With PBEsol+DMFT, we obtain for PrNi5 (space group P6/mmm) (+2.4% biaxial strain in the (0001) plane, other dimensions held) (remark: 4f levels left out) a calculated band gap of 0.00 eV. In the lab, unstrained PrNi5 (hexagonal, P6/mmm) shows a band gap of 0 eV (a metal, no gap). Calculations on GaInPAs (space group #25) (at 1 gigapascals) with HSE yield a calculated band gap of 1.22 eV. With HSEsol, we obtain for Zn3Hg5Se4Te4 (space group #156) (ordered Cm structure with 50% unlike-atom pairs) a calculated band gap of 0.23 eV. With LDA, we obtain for Ge2Ga2S5 (space group #164) a calculated band gap of 0.00 eV. With SG4, we obtain for SrCa3Ru2Ga2 (space group #8) (shear strain of +3.38% between the [010] and [100] directions) a calculated band gap of 0.00 eV. With HSE06+D3, we obtain for C2N2 (space group #61) (-1% isotropic strain within the (001) plane) a calculated band gap of 6.28 eV. Calculations on AgC2S2O6F6 (space group #2) with SCAN+rVV10 yield a calculated band gap of 0.00 eV. Calculations on LaErLi2Si2 (space group P-3m1) (on the lattice of LaErCu2Si2) with HSE yield a calculated band gap of 0.00 eV. Calculations on C10H10Cl2HgN6O2 (space group #2) with evGW@r2SCAN yield a calculated band gap of 5.96 eV. Calculations on C5FeO5 (space group #15) (at 0.5 gigapascals) with DD-PBE0 yield a calculated band gap of 6.70 eV. Calculations on MgV3O8 (space group #12) with HSE yield a calculated band gap of 2.37 eV. With GGA-PBEsol, we obtain for TiCo2Si6 (space group #164) (-1% isotropic strain within the (11-20) plane) a calculated band gap of 0.00 eV.